Task: estimate the SOGGA result for Hf<sub>2</sub>In<sub>3</sub>Zr in Cmmm (remark: doubtful: it includes the strain energy of another functional's geometry).
Answer: ΔE<sub>f</sub> -0.30 eV per atom

Q: What does PET-OMat-S (machine-learned potential) give for Co<sub>3</sub>Ti in P6<sub>3</sub>/mmc?
A: The ΔE<sub>f</sub> is -0.26 eV per atom.

Q: What does PBEsol give for Mn3Fe3Co2Ni4 in P4mm?
A: The ΔE<sub>f</sub> is -0.01 eV per atom.

Q: What does PBEsol give for WNbHfC<sub>3</sub> in P3m1?
A: The ΔE<sub>f</sub> is -0.53 eV per atom.

Q: What does HSE06 give for Ga<sub>2</sub>SiTe in I-42d?
A: The ΔE<sub>f</sub> is -0.21 eV per atom.

Task: estimate the HSE06 result for Ni5Cu in P4/mmm (remark: doubtful: it includes the strain energy of another functional's geometry).
Answer: ΔE<sub>f</sub> 0.02 eV per atom

Task: estimate the PET-MAD-S 1.6 (machine-learned potential) result for GaHfV in P4/nmm.
Answer: ΔE<sub>f</sub> -0.44 eV per atom

Q: What does GAM give for CoVS3 in P21/m (remark: doubtful: it includes the strain energy of another functional's geometry)?
A: The ΔE<sub>f</sub> is -0.19 eV per atom.

Q: What does SevenNet-0 (machine-learned potential) give for Ga<sub>2</sub>Lu<sub>3</sub>Ni<sub>2</sub>Sc in I4mm?
A: The ΔE<sub>f</sub> is -0.54 eV per atom.

Task: estimate the PET-MAD-S 1.6 (machine-learned potential) result for HfV4W4 in Imm2.
Answer: ΔE<sub>f</sub> -0.06 eV per atom

Q: What does vdW-DF2 give for CN<sub>5</sub>Ta<sub>2</sub>W<sub>4</sub> in P3m1?
A: The ΔE<sub>f</sub> is -0.39 eV per atom.

Q: What does r2SCAN give for DyGdO<sub>8</sub>V<sub>2</sub> in I-4m2?
A: The ΔE<sub>f</sub> is -3.24 eV per atom.